First-principles data

amorphous In-Ga-Zn oxide (In:Ga:Zn = 3:2:1), O atom (bonded to 2 Ga and 1 Zn; 3.84 Å from the defect) at interstitial H (charge -1; as a hydroxyl; nearest metals Zn at 2.4 Å, Zn at 2.6 Å, Ga at 2.7 Å, In at 2.7 Å and In at 3.0 Å) | r2SCAN (remark: not checked against measurements; a learned potential made the glass; metals trap two of the electrons, and in HSE06 such forms are almost never as stable as charge +1; includes a lasting rearrangement of the glass; without the cell's charged background, about 0.2 eV higher per unit of positive charge; with the core hole its sign may differ) | initial-state contribution to the O 1s binding energy shift from the average over O atoms in the defect-free film -0.15 eV | defect-induced initial-state shift in the O 1s binding energy of the same atom -0.21 eV
amorphous In-Ga mixed oxide with a molar In-to-Ga ratio of 2:1, O atom (neighbours Ga at 1.89 Å (which has 4 O), Ga at 1.95 Å (5 O), In at 2.11 Å (6 O)), pristine structure from quench run 8 | r2SCAN (remark: not checked against measurements; a learned potential made the glass) | initial-state contribution to the O 1s binding energy shift from the average over O atoms in the defect-free film 0.27 eV
non-crystalline InGaZnO4 formed by cooling at 270 kelvin per picosecond, O atom (bonded to 1 In, 2 Ga and 1 Zn; 3.60 Å from the defect) at interstitial H (charge +1; as a hydroxyl; nearest metals Ga at 2.4 Å, Zn at 2.5 Å, Ga at 3.2 Å, Ga at 3.3 Å and In at 3.4 Å) | r2SCAN (remark: not checked against measurements; a learned potential made the glass; without the cell's charged background, about 0.2 eV higher per unit of positive charge; with the core hole its sign may differ) | initial-state contribution to the O 1s binding energy shift from the average over O atoms in the defect-free film 0.70 eV | defect-induced initial-state shift in the O 1s binding energy of the same atom 0.29 eV
amorphous In-Ga-Zn oxide (In:Ga:Zn = 5:1:6), O atom (bonded to 1 In and 3 Zn; to 2 In and 2 Zn without the defect; 2.75 Å from the defect) at interstitial H (charge -1; as a hydroxyl; nearest metals Zn at 2.2 Å, Zn at 2.4 Å, In at 2.5 Å, Zn at 2.7 Å and In at 2.7 Å) | r2SCAN (remark: not checked against measurements; a learned potential made the glass; it may ionize in a larger cell; metals trap two of the electrons, and in HSE06 such forms are almost never as stable as charge +1; without the cell's charged background, about 0.2 eV higher per unit of positive charge; with the core hole its sign may differ) | initial-state contribution to the O 1s binding energy shift from the average over O atoms in the defect-free film -0.06 eV | defect-induced initial-state shift in the O 1s binding energy of the same atom 0.07 eV
amorphous In-Ga mixed oxide with a molar In-to-Ga ratio of 1:5, O atom (bonded to 3 Ga; 3.99 Å from the defect) at interstitial H (charge +1; as a hydroxyl; nearest metals Ga at 2.5 Å, Ga at 2.6 Å, In at 2.8 Å, Ga at 2.8 Å and In at 2.9 Å) | r2SCAN (remark: not checked against measurements; a learned potential made the glass; without the cell's charged background, about 0.2 eV higher per unit of positive charge; with the core hole its sign may differ) | initial-state contribution to the O 1s binding energy shift from the average over O atoms in the defect-free film 0.22 eV | defect-induced initial-state shift in the O 1s binding energy of the same atom 0.02 eV
amorphous In-Zn mixed oxide with a molar In-to-Zn ratio of 2:1, O atom (bonded to 4 In; 3.91 Å from the defect) at an O vacancy (charge 0; the missing O was bonded to 1 In and 2 Zn; nearest metals Zn at 1.7 Å, In at 1.8 Å, Zn at 2.4 Å, In at 3.5 Å and In at 3.5 Å) | r2SCAN (remark: not checked against measurements; a learned potential made the glass; includes a lasting rearrangement of the glass; with the core hole its sign may differ) | initial-state contribution to the O 1s binding energy shift from the average over O atoms in the defect-free film 0.45 eV | defect-induced initial-state shift in the O 1s binding energy of the same atom -0.12 eV
amorphous Ga-Zn mixed oxide with a molar Ga-to-Zn ratio of 1:1, O atom (neighbours Ga at 1.83 Å (which has 4 O), Ga at 1.85 Å (3 O), Zn at 1.99 Å (4 O); 3.44 Å from the defect) at an O vacancy holding one H (charge -1; as H on metal; the missing O was bonded to 2 Ga and 1 Zn; nearest metals Ga at 1.4 Å, Ga at 2.0 Å, Zn at 2.0 Å, Ga at 3.3 Å and Ga at 3.5 Å) | r2SCAN (remark: not checked against measurements; a learned potential made the glass; metals trap two of the electrons; includes a lasting rearrangement of the glass; without the cell's charged background, about 0.2 eV higher per unit of positive charge; with the core hole its sign may differ) | initial-state contribution to the O 1s binding energy shift from the average over O atoms in the defect-free film -0.18 eV | defect-induced initial-state shift in the O 1s binding energy of the same atom -0.31 eV
amorphous multicomponent oxide with In, Ga and Zn cations in a mole ratio of 3:1:1, O atom (bonded to 3 In and 1 Ga; 3.11 Å from the defect) at an O vacancy (charge 0; the missing O was bonded to 1 In and 2 Ga; nearest metals In at 1.5 Å, Ga at 1.6 Å, Ga at 2.4 Å, Zn at 2.7 Å and In at 3.4 Å) | r2SCAN (remark: not checked against measurements; a learned potential made the glass; with the core hole its sign may differ) | initial-state contribution to the O 1s binding energy shift from the average over O atoms in the defect-free film 0.31 eV | defect-induced initial-state shift in the O 1s binding energy of the same atom -0.04 eV
amorphous Ga-Zn mixed oxide with a molar Ga-to-Zn ratio of 1:2, O atom (of a hydroxyl; neighbours Zn at 1.87 Å (which has 4 O), Zn at 1.93 Å (4 O); H at 0.972 Å; 0.97 Å from the defect) at interstitial H (charge +1; as a hydroxyl; nearest metals Zn at 2.4 Å, Zn at 2.5 Å, Ga at 2.6 Å, Zn at 2.7 Å and Ga at 3.4 Å) | r2SCAN (remark: not checked against measurements; a learned potential made the glass; includes a lasting rearrangement of the glass; without the cell's charged background, about 0.2 eV higher per unit of positive charge; with the core hole its sign may differ) | initial-state contribution to the O 1s binding energy shift from the average over O atoms in the defect-free film -0.04 eV | defect-induced initial-state shift in the O 1s binding energy of the same atom 0.83 eV
amorphous Ga-Zn oxide (Ga:Zn = 5:1), O atom (bonded to 3 Ga; 2.71 Å from the defect) at an O vacancy (charge +2; the missing O was bonded to 3 Ga; nearest metals Ga at 1.9 Å, Ga at 2.2 Å, Ga at 2.3 Å, Ga at 3.0 Å and Ga at 3.5 Å) | r2SCAN (remark: not checked against measurements; a learned potential made the glass; without the cell's charged background, about 0.2 eV higher per unit of positive charge; with the core hole its sign may differ) | initial-state contribution to the O 1s binding energy shift from the average over O atoms in the defect-free film -0.06 eV | defect-induced initial-state shift in the O 1s binding energy of the same atom 0.10 eV
amorphous In-Zn mixed oxide with a molar In-to-Zn ratio of 1:1, O atom (bonded to 4 In; 3.13 Å from the defect) at an O vacancy with one H 2.2 Å away (charge -1; as H on metal; the missing O was bonded to 2 In and 1 Zn; the metals nearest to the vacant site are Zn at 1.7 Å, In at 1.7 Å, In at 1.9 Å, Zn at 3.1 Å and Zn at 3.5 Å) | r2SCAN (remark: not checked against measurements; a learned potential made the glass; it may ionize in a larger cell; metals trap two of the electrons, and in HSE06 such forms are almost never as stable as charge +1; without the cell's charged background, about 0.2 eV higher per unit of positive charge; with the core hole its sign may differ) | initial-state contribution to the O 1s binding energy shift from the average over O atoms in the defect-free film -0.10 eV | defect-induced initial-state shift in the O 1s binding energy of the same atom -0.15 eV
amorphous Ga-Zn oxide (Ga:Zn = 2:1), O atom (bonded to 2 Ga and 1 Zn; 2.60 Å from the defect) at an O vacancy holding two H (charge 0; as two H on metals; the missing O was bonded to 2 Ga and 2 Zn; nearest metals Zn at 1.7 Å, Ga at 2.0 Å, Ga at 2.2 Å, Zn at 2.4 Å and Zn at 3.5 Å) | r2SCAN (remark: not checked against measurements; a learned potential made the glass; with the core hole its sign may differ) | initial-state contribution to the O 1s binding energy shift from the average over O atoms in the defect-free film -0.15 eV | defect-induced initial-state shift in the O 1s binding energy of the same atom -0.14 eV
amorphous In-Zn mixed oxide with a molar In-to-Zn ratio of 1:2, O vacancy holding two H (charge 0) | r2SCAN (remark: not checked against measurements; a learned potential made the glass; with the core hole its sign may differ; some sites include a lasting rearrangement of the glass) | initial-state O 1s binding energy shift (averaged over O atoms within 4 Å of the defect, relative to the same atoms in the defect-free structure, mean of 8 sites) -0.02 eV | initial-state O 1s ⟨EB(with defect) − EB(without defect)⟩ over the same O atoms within 4 Å of the defect (minimum of 8 sites) -0.13 eV | initial-state O 1s core-level shift (CLS) in binding energy, averaged over O within a 4 Å radius of the defect versus the same atoms in the pristine host, highest among 8 defect sites 0.08 eV | 1σ spread over 8 sites of the initial-state O 1s core-level shift, site-averaged over O atoms within 4 Å of the defect, relative to those atoms without the defect 0.08 eV
Ga2O3 with an amorphous structure, O atom (bonded to 3 Ga; 2.08 Å from the defect) at interstitial H (charge -1; as a hydroxyl; nearest metals Ga at 2.4 Å, Ga at 2.4 Å, Ga at 2.9 Å, Ga at 3.3 Å and Ga at 3.4 Å) | r2SCAN (remark: not checked against measurements; a learned potential made the glass; metals trap two of the electrons; includes a lasting rearrangement of the glass; without the cell's charged background, about 0.2 eV higher per unit of positive charge; with the core hole its sign may differ) | initial-state contribution to the O 1s binding energy shift from the average over O atoms in the defect-free film 0.38 eV | defect-induced initial-state shift in the O 1s binding energy of the same atom 0.12 eV
amorphous multicomponent oxide with In, Ga and Zn cations in a mole ratio of 2:1:3, O atom (bonded to 2 In and 2 Zn; 3.09 Å from the defect) at interstitial H (charge -1; as H on metal; nearest metals Zn at 1.5 Å, Zn at 1.8 Å, Zn at 1.9 Å, Zn at 2.9 Å and Zn at 3.4 Å) | r2SCAN (remark: not checked against measurements; a learned potential made the glass; usually not the lowest form at this charge; includes a lasting rearrangement of the glass; without the cell's charged background, about 0.2 eV higher per unit of positive charge; with the core hole its sign may differ) | initial-state contribution to the O 1s binding energy shift from the average over O atoms in the defect-free film 0.09 eV | defect-induced initial-state shift in the O 1s binding energy of the same atom -0.01 eV
amorphous In-Zn mixed oxide with a molar In-to-Zn ratio of 1:5, O atom (bonded to 4 Zn; 3.54 Å from the defect) at an O vacancy holding one H (charge +1; as H on metal; the missing O was bonded to 1 In and 3 Zn; nearest metals Zn at 2.1 Å, Zn at 2.2 Å, Zn at 2.4 Å, In at 2.4 Å and Zn at 3.1 Å) | r2SCAN (remark: not checked against measurements; a learned potential made the glass; without the cell's charged background, about 0.2 eV higher per unit of positive charge; with the core hole its sign may differ) | initial-state contribution to the O 1s binding energy shift from the average over O atoms in the defect-free film -0.07 eV | defect-induced initial-state shift in the O 1s binding energy of the same atom -0.13 eV